First-principles data

1. Mg3Mo2O8F2 [R-3m]: r²SCAN+rVV10 bulk modulus 33 GPa
2. Ni2Pd4Cu3 [C2/m]: DFT (r2SCAN) bulk modulus 175 GPa
3. Zn7Mo6O24 [P-1]: r²SCAN+U bulk modulus 49 GPa
4. SrAg2F4 [R-3m]: r²SCAN+rVV10 bulk modulus 64 GPa
5. Mn4GeSe2 [I4/mmm]: DFT (r2SCAN) bulk modulus 22 GPa
6. Ti2NbMo [Imm2]: DFT (r2SCAN) bulk modulus 150 GPa
7. CuCd2O3 [C2/c]: r²SCAN+U bulk modulus 147 GPa
8. W3Mo3Co4Be2C2 [F-43m]: DFT (r2SCAN) bulk modulus 271 GPa
9. Ti7Mn8Sn5 [P4/m]: DFT (r2SCAN) bulk modulus 75 GPa
10. half-Heusler HfIrBi: DFT (r2SCAN) bulk modulus 151 GPa
11. SmCo4B4 [P4_2/n]: DFT (r2SCAN) bulk modulus 207 GPa
12. Li2ZnGe [F-43m]: DFT (r2SCAN) bulk modulus 56 GPa
13. Lu(BH4)3 [Fm-3c]: DFT (r2SCAN) bulk modulus 34 GPa
14. TaWOs4Al2 [P4/mmm]: DFT (r2SCAN) bulk modulus 300 GPa
15. Hf2MoMn3 [P6_3/mmc]: DFT (r2SCAN) bulk modulus 119 GPa
16. CaCu6O8 [Fm-3m]: DFT (r2SCAN) bulk modulus 141 GPa
17. bismuth orthovanadate (BiVO4) [P2_1/c]: DFT (r2SCAN) bulk modulus 56 GPa [experiment: BiVO4 (C2/c): bulk modulus = 150 GPa]
18. CaSn8 [R-3m]: DFT (r2SCAN) bulk modulus 41 GPa
19. V2Mn3Al [P-3m1]: DFT (r2SCAN) bulk modulus 97 GPa
20. BaSnS3 [Pnma]: r²SCAN+rVV10 bulk modulus 56 GPa
21. Sb2SeBr [R-3m]: r²SCAN+D4 bulk modulus 22 GPa
22. NiFe5In6O18 [P-62m]: r²SCAN+U+rVV10 bulk modulus 189 GPa
23. BaFeGaO4 [Cmc2_1]: DFT (r2SCAN) bulk modulus 76 GPa
24. SrFeO(BO3) [Pnma]: r²SCAN+U bulk modulus 111 GPa